First-principles data

GGA-PBE run on Y2Ni2Sn (space group Immm, #71) finished: ΔE_f = -0.60 eV per atom
GGA-PBE run on Cu2B2S3 (space group C2/m, #12), no spin finished: ΔE_f = -0.27 eV per atom
r2SCAN+D4 run on Ge2SbAsTe5 (space group P3m1, #156) finished: ΔE_f = -0.03 eV per atom
r²SCAN run on Co2Pt2Zn (space group I4/mmm, #139) finished: ΔE_f = -0.26 eV per atom
r2SCAN+D4 run on Y2NI2F (space group Pccm) finished: ΔE_f = -2.45 eV per atom
r²SCAN run on CaAu2Al (space group P6_3/mmc, #194) finished: ΔE_f = -0.69 eV per atom
r²SCAN run on Ni4BeAs (space group Pmc21) finished: ΔE_f = -0.24 eV per atom
r²SCAN run on MgCdIn2 (space group C2/m, #12) finished: ΔE_f = -0.05 eV per atom
r2SCAN+U run on AgVF4 (space group P2_1/c, #14) finished: ΔE_f = -2.53 eV per atom
r2SCAN+rVV10 run on rhombohedral Cr2S3 finished: ΔE_f = -1.06 eV per atom [expt.: Cr2S3 (phase not stated): formation enthalpy = -432.3 kJ/mol, or -0.8961 eV/atom (298.15 K)]
r²SCAN run on CaCd4Mn2O8 (space group Immm, #71) finished: ΔE_f = -1.75 eV per atom
GGA-PBE run on UIr2Ge2 (space group P4/nmm, #129) finished: ΔE_f = -0.47 eV per atom
r²SCAN run on Ti2Fe2Sn (space group P4/mbm, #127) finished: ΔE_f = -0.14 eV per atom
r2SCAN+rVV10 run on Bi3CuTe4Br2 (space group P31m, #157) finished: ΔE_f = -0.35 eV per atom
r²SCAN run on NaRuGe (space group I-42m, #121) finished: ΔE_f = -0.13 eV per atom
r²SCAN run on tetragonal BaNi2As2 finished: ΔE_f = -0.75 eV per atom